Calculated properties

We ran optB88-vdW//r²SCAN+rVV10 on the reaction MoO2Cl2 → MoOCl2* + O* at a full inhibitor layer of (dimethylamino)dimethyl(octyl)silane (bound by SiMe2(nOct)(NMe2) → SiC12H28N* + ½ H2; 2.6 per nm²) on bare Mo(110) (1.54 nm² cell) (remark: not checked against measurements; the top may be a constrained point on the way into the layer) and found that its transition-state energy (relative to the separated reactants) is -0.61 eV and its shift of the transition-state energy by the inhibitor (inhibited less uninhibited surface, each at its best site) is 4.02 eV.
We ran transition-state theory on rev-vdW-DF2//r²SCAN+rVV10 on tetrakis(dimethylamido)hafnium adsorbed on a full inhibitor layer of octylphosphonic acid (bound by OctPO3H2 + OH* → PC8H18O3* + H2O; 4.1 per nm²) on amorphous SiO2 with 4.1×10¹⁴ OH/cm² (1.45 nm² surface unit cell, gas-phase pressure of 10 Pa) (remark: not checked against measurements; one patch of a glass that a learned potential made; the slab has a lower form; with estimated vibrations) and found that its log10 of the equilibrium fractional coverage by the intact molecule, ignoring reactions (250 °C) is -9.6.
We ran transition-state theory on rev-vdW-DF2//r²SCAN+rVV10 on tricarbonyl(trimethylenemethane)ruthenium adsorbed on a full inhibitor layer of bis(dimethylamino)dimethylsilane (bound by SiMe2(NMe2)2 → SiC4H12N* + C2H6N*; 1.3 per nm²), less one molecule per cell, on bare TiSi2(001) in the C54 phase (A = 1.57 nm² per cell) (remark: not checked against measurements; the adsorbed molecule has taken so much charge that it has all but reacted; the slab has a lower form; with estimated vibrations) and found that its Arrhenius activation energy of molecular desorption (250 °C) is 2.81 eV, its log10 of the rate constant of molecular desorption in s⁻¹ (150 °C) is -14.2, its log10 of the rate constant of molecular desorption in s⁻¹ (250 °C) is -7.8 and its log10 of the rate constant of molecular desorption in s⁻¹ (350 °C) is -3.5.
When the reaction [C2H5S]* + Ru(tmm)(CO)3 → [C2H5S]Ru(tmm)(CO)2* + CO (Ru(tmm)(CO)3 = tricarbonyl(trimethylenemethane)ruthenium) at a full inhibitor layer of diethyl sulfide (bound by Et2S → C2H5S* + C2H5*; 2.2 per nm²) on clean TiN(100) (1.78 nm² surface unit cell, gas-phase pressure of 10 Pa) is calculated with transition-state theory on r²SCAN+rVV10 (remark: not checked against measurements; a higher saddle may lie on the way; an unconfirmed saddle; other bonds change too; with estimated vibrations), the log10 of the reverse rate constant in s⁻¹ (250 °C) is 2.3.
When the reaction [C6H6N]* + SiH(NMe2)3 → NMe2* + [C6H6N]SiH(NMe2)2 (SiH(NMe2)3 = tris(dimethylamino)silane) at a full inhibitor layer of aniline (bound by aniline → C6H6N* + ½ H2; 5.4 per nm²) on bare Cu(111) (1.48 nm² cell) is calculated with optB88-vdW//r²SCAN+rVV10 (remark: not checked against measurements; a surface atom is drawn up, over an unknown barrier), the reaction energy (from the separated reactants to the adsorbed products) is 0.56 eV and the reaction energy (from the separated reactants to the separated products) is 1.55 eV.
We ran optB88-vdW//r²SCAN+rVV10 on the reaction [C4H9S]* + CoCp2 → C5H5* + [C4H9S]Co(C5H5) (CoCp2 = bis(cyclopentadienyl)cobalt) at a full inhibitor layer of butanethiol (bound by BuSH → C4H9S* + ½ H2; 5.7 per nm²), less one molecule per cell, on clean Ru(0001) surface (A = 1.57 nm² per cell) (remark: not checked against measurements; from a constrained structure, not a true saddle; the true top may be higher) and found that its transition-state energy (relative to the separated reactants) is 1.42 eV and its activation barrier (from the adsorbed state) is 2.09 eV.
When the reaction HfCp2Me2 → Hf(C5H5)2Me* + Me* (HfCp2Me2 = bis(cyclopentadienyl)dimethylhafnium) on bare Co(0001) (0.84 nm² cell) is calculated with optB88-vdW//r²SCAN+rVV10 (remark: not checked against measurements), the reaction energy (from the separated reactants to the adsorbed products, with the surface annealed) is -1.52 eV.
We ran optB88-vdW//r²SCAN+rVV10 on the reaction Mo(PhEt)2 → C16H19Mo* + H* (by C-H scission; Mo(PhEt)2 = bis(ethylbenzene)molybdenum) at a full inhibitor layer of butanethiol (bound by BuSH → C4H9S* + ½ H2; 6.1 per nm²), less one molecule per cell, on clean W(110) surface (A = 1.48 nm² per cell) (remark: not checked against measurements; an unconfirmed saddle; the reference layer relaxed to a lower form) and found that its activation barrier (from the adsorbed state) is 1.82 eV.
When the reaction C5H13O3Si* + H* → C5H14O3Si at a full inhibitor layer of trimethoxy(propyl)silane (bound by Si(nPr)(OMe)3 + H* → SiC5H13O2* + CH4O; 2.0 per nm²) on amorphous WO3 with 4.1 OH per nm² (a model of tungsten's native oxide) (1.46 nm² cell) is calculated with rev-vdW-DF2//r²SCAN+rVV10 (remark: r2SCAN+rVV10 missed its lab check on layers' densities and losses; one patch of a glass that a learned potential made; other bonds change too; the reference surface relaxed to a lower form), the reaction energy (to the separated products) is 2.21 eV and the desorption energy of the gaseous product is 1.61 eV.
When the reaction O-H* + RuCp2 → O-Ru(C5H5)* + CpH (RuCp2 = bis(cyclopentadienyl)ruthenium) on hydroxylated rutile SnO2(110) (4.7 terminal and 4.7 bridging OH per nm²) (1.29 nm² surface unit cell, gas-phase pressure of 10 Pa) is calculated with transition-state theory on optB88-vdW//r²SCAN+rVV10 (remark: not checked against measurements; other bonds change too; sensitive to the slab's thickness), the Arrhenius activation energy of desorption of the gaseous product (250 °C) is 1.16 eV and the log10 of the rate constant of desorption of the gaseous product in s⁻¹ (250 °C) is 7.0.
We ran optB88-vdW//r²SCAN+rVV10 on acetylacetone (enol) adsorbed on bare TaN(100) (cubic, distorted) (A = 1.54 nm² per cell) (remark: not checked against measurements; a structure isn't fully relaxed; its electronic state is in doubt; the ideal slab's distortion is peculiar to this cell) and found that its molecular adsorption energy (negative if bound) is -3.16 eV.
We ran HSE06-D3(BJ)//r²SCAN+rVV10 on the reaction Cl* + Hf(NEtMe)4 → NEtMe* + HfCl(NEtMe)3 (Hf(NEtMe)4 = tetrakis(ethylmethylamido)hafnium) on chlorinated monoclinic HfO2(-111), with 2.3 terminal Cl and 6.9 bridging Cl per nm² (1.31 nm² cell) (remark: not checked against measurements; includes the strain of a crowded layer) and found that its reaction energy (from the separated reactants to the adsorbed products) is -0.96 eV, its reaction energy (from the separated reactants to the separated products) is 0.04 eV and its desorption energy of the gaseous product is 0.99 eV.